Calculated properties

An Al atom (bonded to C and 2 Cl, and to O of the surface) of intact adsorbed AlMeCl2 on amorphous SiO2 with 4.1 OH per nm² (coverage 0.69 per nm²) was studied in r2SCAN+rVV10 (remark: one small patch, and a learned potential made the glass; the surface is metastable, as it has a lower form), where its d_Al-C equals 1.93 Å, its smallest bond length d(Al–Cl) equals 2.15 Å, its d_max(Al–Cl) equals 2.18 Å, its r(Al_ads–O_surf) equals 1.87 Å and its height h above the top non-H atom of the adsorbate-free slab equals 1.7 Å.